First-principles data

When the band of the symmetric N-H stretch of weakly hydrogen-bonded NH2 bonded to Si (one mode per cell) at the reacting site after the step N-H* + Hf(NMe2)4 → N-Hf(NMe2)3* + HNMe2 on amorphous Si3N4 at surface coverages of 4.3 nm⁻² for NH2 and 4.3 nm⁻² for NH (computational cell 1.2 nm² in area) is calculated with r2SCAN+rVV10 (remark: such values missed their lab check in r2SCAN+rVV10; one small patch, and a learned potential made the glass; the product may have lower forms; rough for a hydrogen-bonded group), the anharmonic wavenumber ν̃_anh (Morse approximation) is 3301 1/cm.
When the band of the O-H stretch of hydrogen-bonded OH bonded to Si (one mode per cell) at the reacting site before the step O-MoCl4* + H2O → O-MoCl3(OH)* + HCl (earlier: MoCl5 binds at O-H and loses Cl as HCl) on α-cristobalite SiO2(101) with 4.9 single silanols per nm² (1.6 nm² cell) is calculated with r2SCAN+rVV10 (remark: such values missed their lab check in r2SCAN+rVV10; rough for a hydrogen-bonded group), the anharmonic wavenumber ν̃_anh (Morse approximation) is 3419 1/cm.